With r2SCAN+rVV10, we obtain for the polar orthorhombic Pca2_1 phase of HfO2 with 12.5% of its cations replaced by Y clustered on neighbouring sites and 3.12% of its O sites vacant for charge compensation (supercell of Hf28Y4O62, σij = 0 for all components) an average transverse effective charge Z*T of Y of 3.93 e, an average transverse effective charge Z*T of Hf of 5.14 e and an average transverse effective charge Z*T of O of -2.58 e. With RPBE on rescaled rev-vdW-DF2 geometries, we obtain for subsurface O_i in Cu(111) (2.0 oxygen atoms per nm², in the most stable of the sites lying 2.15 to 4.3 Å under the surface) (remark: the same calculation in rev-vdW-DF2 missed its lab check on pure metals) an oxygen absorption energy from H2O gas with release of H2 gas (positive = endothermic) of 2.73 eV and an energy with respect to surface-adsorbed O of 1.75 eV. Calculations on initially bare wurtzite ZnO(10-10), after adsorbing 8.9 HF per nm² (1.34 nm² cell) with r2SCAN+rVV10 (remark: a rebuilt layer, which a real surface needn't reach) yield a modification-induced vacuum level shift, measured against the potential deep inside the slab of 0.61 eV. Calculations on polar orthorhombic (Pca21) ZrO2 with Ca on 3.12% of the cation sites and compensating vacancies on 1.56% of the O sites ((001) film at -2% biaxial strain, one quasi-random Zr31CaO63 cell, uniform polarization reversal through the tetragonal structure) with PBEsol (remark: the same calculation in r2SCAN+rVV10 missed its lab check; real films switch at far lower fields) yield an intrinsic Ec from the steepest slope of the path (forward) of 7.6 MV/cm and a backward intrinsic coercive field (maximum-slope estimate from the switching path) of 6.1 MV/cm. With r2SCAN, we obtain for antisite silicon on the titanium sublattice in C54 TiSi2 [Fddd] (remark: not checked against measurements) an Ω_rel of 0.0 Å3, a strain derivative of the formation energy under tensile biaxial strain in the (001) plane of 54 meV/% and a formation energy change per unit tensile strain under [100] uniaxial stress of 50 meV/%. Calculations on the iron-vacancy pair (Fe_Ga–V_N) in wurtzite GaN (charge +1, spin 5/2, about Cs symmetry, nucleus: Ga with 3 N at 1.93 to 1.94 Å, 3.21 Å from the atom with the most spin, mean of 2 alike) with r2SCAN on HSE06 geometries (remark: the isotropic part lacks core polarization; in a test radical the isotropic part was over 25% off the all-electron value) yield a gallium-69 contact hyperfine constant of 25.4 MHz and an axial hyperfine coupling constant b of ⁶⁹Ga (with A∥ = a + 2b) of 2.51 MHz. With r2SCAN, we obtain for a stack of amorphous Ta2O5 between TiN(001) electrodes with 5.2 more O per nm² (interface 1) (remark: one small model of the interface; the same calculation in HSE06 failed its lab check) an n-type Schottky barrier height (metal Fermi level to oxide CBM) of 1.09 eV. With rev-vdW-DF2//r2SCAN+rVV10, we obtain for the etch step (*Ge)(*Si)(*SiH)SiF + HF(g) → (*Si)(*SiH)SiF2 + *GeH (HF breaking the Si-Ge back bond; Ge in place of one of the site's Si neighbours) on mono-H-terminated Si(100)-(2×1) (one H bonded to each dimer atom) (1.18 nm^2 surface supercell) (remark: r2SCAN+rVV10 missed its lab check on barriers) an activation energy from the adsorbed state of 1.42 eV, an energy of the transition state relative to the isolated reactants of 1.10 eV and an energy barrier for the back reaction of 1.68 eV. With r2SCAN+rVV10, we obtain for In cluster with 3 atoms on Ru(0001) (lowest in energy among the flat-lying isomers) (remark: the program warned about an electronic state) a d_min(In-In) in the cluster of 3.08 Å, a closest contact with a surface Ru atom of 2.69 Å, a Bader charge transfer from the cluster to the support (positive when the cluster loses electrons) of 0.79 e, a net Hirshfeld spin moment of the cluster of 0.0 μ_B and an E_adh (vs. isolated cluster at its as-adsorbed geometry, positive if bound) of 7.84 eV. With rev-vdW-DF2, we obtain for the NbSi2(10-12) slab with one Sn atom substituted at the Nb site 3.3 Å below its Si-terminated surface (remark: metastable, as a structure with a displaced host atom lies lower) a height of Sn relative to the top atomic plane of the clean surface of -2.86 Å, a Sn displacement from the ideal lattice site of 0.44 Å, a minimum Sn–Si interatomic distance of 2.76 Å, a minimum Sn–Nb interatomic distance of 3.07 Å, a net Bader charge of Sn of 0.29 e and a largest host-lattice atomic displacement u_max of 0.95 Å. Calculations on Sb interstitial in carbon-doped oxide (SiCOH) with CH3:Si = 2:3 (defect charge 0, ensemble average over cells) with r2SCAN (remark: the glass is a bond-switching model) yield a Bader atomic charge of Sb at the migration starting point of 0.43 e, a total magnetic moment in the initial state of migration of 1 μ_B, a distance between Sb and the closest neighboring atom in the initial configuration for migration of 2.06 Å and a distortion energy of the amorphous matrix in the initial state of migration of 4.37 eV. With scalar-relativistic Hartree-Fock, we obtain for an isolated neutral N–Ag atom pair (lowest state identified, atoms colliding head-on, vs. initial relative kinetic energy) (remark: not checked against measurements) a r_min(E = 1 eV) of 1.914 Å, a r_min(E = 3 eV) of 1.655 Å, a r_min(E = 10 eV) of 1.371 Å, a r_min(E = 30 eV) of 1.104 Å, a r_min(E = 100 eV) of 0.840 Å and a r_min(E = 300 eV) of 0.638 Å. With rev-vdW-DF2, we obtain for *Mo(C6H6)(NH2) → *Mo(C6H6) + *NH2 on β-Mo2N(001) (Mo/N-terminated) (remark: this method puts whole depositions too far uphill) a ΔE_rxn (species adsorbed separately) of 0.33 eV. Calculations on B19 MoIr with PBEsol (remark: not checked against measurements) yield a product of bulk resistivity and electron mean free path for current along a, with constant mean free path of 6.23 ×10⁻¹⁶ Ω m², a ρ₀λ product along b (constant mean free path approximation) of 6.08 ×10⁻¹⁶ Ω m², a ρλ along the c axis at constant λ of 8.26 ×10⁻¹⁶ Ω m² and a directionally averaged resistivity–mean free path product, constant-λ approximation of 6.73 ×10⁻¹⁶ Ω m². Calculations on single Ir adatom on freestanding single-layer h-BN with an N-centred tetravacancy (central N and its three neighbours removed) (adsorption site, 68-atom periodic sheet) with HSE06+rVV10 on r2SCAN+rVV10 geometries yield a highest occupied level relative to vacuum on the atom side of -6.48 eV and an E_LUMO − E_vac (atom side) of -5.26 eV. With r2SCAN, we obtain for the 13 O atoms (those within 4 Å of the defect) at an O vacancy (charge +2; the missing O was bonded to 1 In and 2 Ga; nearest metals Ga at 1.7 Å, Ga at 2.1 Å, In at 2.8 Å, Zn at 3.0 Å and Ga at 3.4 Å) in amorphous In-Ga-Zn oxide (In:Ga:Zn = 1:4:1) (remark: not checked against measurements; a learned potential made the glass; without the cell's charged background, about 0.2 eV higher per unit of positive charge) an average defect-induced change in the initial-state O 1s binding energy of the same atoms of -0.02 eV.